Calculated properties

| formula | space group | functional | bulk modulus [GPa] |
|---|---|---|---|
| Cu2Sc | I4/mmm | DFT-PBEsol | 116 |
| Cr4Ni15Ga | P4/mmm | DFT (r2SCAN) | 196 |
| GaNbSi | Cmcm | DFT (r2SCAN) | 159 |
| Sc8WIn23 | P4/mmm | DFT (r2SCAN) | 70 |
| BeCo2Ti | Fm-3m | DFT (r2SCAN) | 209 |
| C6Ni2O9P2 | P-43m | r2SCAN+rVV10 | 9 |
| NbSbSi | P4/nmm | DFT (r2SCAN) | 142 |
| CuNdS2 | P21/c | DFT (r2SCAN) | 81 |
| AgSb15Si16Te48 | R3 | r2SCAN+rVV10 | 25 |
| Cr2Si6V | C222 | DFT (r2SCAN) | 203 |
| Al2Hf6N | Fm-3m | DFT (r2SCAN) | 138 |
| Li2Pb2S3 | P-3m1 | r2SCAN+rVV10 | 52 |
| K2ZnSnTe4 | I-42m | DFT (r2SCAN) | 20 |
| Co4In3Sn | R-3m | DFT (r2SCAN) | 136 |
| NiRh3Sc4 | P4/mmm | DFT (r2SCAN) | 141 |
| manganese(II) tantalate (MnTa2O6) | P42/mnm | r2SCAN+U+rVV10 | 201 |
| Se3Zr2 | C2/m | DFT (r2SCAN) | 71 |
| AlCu8Si2 | Immm | DFT (r2SCAN) | 147 |
| praseodymium oxytelluride (Pr2O2Te) | I4/mmm | DFT (r2SCAN) | 76 |
| Cu11Sr | I41/amd | DFT (r2SCAN) | 114 |
| YMgGa | P-62m | DFT (r2SCAN) | 64 |
| DyHf4N6 | Cmcm | DFT (r2SCAN) | 230 |
| C2TaTi2 | C2/c | DFT (r2SCAN) | 202 |
| garnet-type Ca3O12Te2Zn3 | - | r2SCAN+rVV10 | 125 |